Calculations on tetragonal SrAu2Al2 (P4/nmm, tetragonal) with MS1 yield a volume of 21.2 Å³ per atom. With r2SCAN+SOC, we obtain for Hf4Zr2FeAs2 (Amm2) a density of states within about 0.2 eV of the Fermi level of 0.782 states/eV per atom. With TM, we obtain for cubic AuPbBi (F-43m, cubic) a density of states within about 0.2 eV of the Fermi level of 0.393 states/eV per atom. With HSE06, we obtain for monoclinic BaSrNi2Rh4In8 (P2/m, monoclinic) (in the BaSrIr2Rh4In8 lattice) a calculated band gap of 0.00 eV. Calculations on monoclinic PbCd2ZnSe4 (Pm, monoclinic) (Pm-ordered, unlike-pair fraction 62%) with GGA-PBEsol yield a volume of 27.7 Å³ per atom. With optB88-vdW, we obtain for rhombohedral WTa2VC3 (R3m, rhombohedral) a calculated band gap of 0.00 eV. With r2SCAN+rVV10, we obtain for orthorhombic Pb2SnS3 (Amm2, orthorhombic) (under uniaxial strain of -1% in the [001] direction) a calculated smallest direct gap of 0.954 eV. Calculations on tetragonal Ti5MnRh4 (P4/mmm, tetragonal) with GGA-PBEsol yield a calculated band gap of 0.00 eV. Calculations on tetragonal Ba2GaNbO6 (P4/mmm, tetragonal) (under uniaxial strain of -2.4% in the [100] direction) with MACE-MPA-0 (machine-learned potential) yield a lowest optical phonon at the zone centre (negative if imaginary) of -120.5 cm⁻¹. Calculations on triclinic C4H10N4O2 (P-1, triclinic) (at p = 1 GPa) with r2SCAN+rVV10 (remark: doubtful: the cells may differ in a second way, such as a distortion that only some of them made, so their differences needn't come from the stated change) yield a calculated smallest direct gap of 5.387 eV. With DD-PBE0, we obtain for PbS2O8 (C2/m) an onset of strong absorption (10 per μm) of 3.656 eV, a reflectance at 589 nm of 10.26 %, a refractive index at 589 nm of 1.943, an extinction coefficient at 589 nm of 0.000, a refractive index at 193 nm of 1.552 and an extinction coefficient at 193 nm of 0.200. With PET-OMAD-S (machine-learned potential), we obtain for antifluorite dimagnesium carbide a shear modulus (Hill average) of 75.84 GPa, a Young's modulus (Hill average) of 180.0 GPa, an elastic constant C11 of 276.4 GPa, an elastic constant C12 of 5.57 GPa, an elastic constant C44 of 50.37 GPa and a Poisson's ratio (Hill average) of 0.187.